HSE06 run on tetragonal BiCuIn2Te2 in #119 finished: total magnetic moment per atom = 0.00 μ_B/atom